Calculations on 3C-silicon carbide with PET-MAD-S 1.6 (machine-learned potential) yield an energy relative to the P63mc structure of -3.00 meV/atom.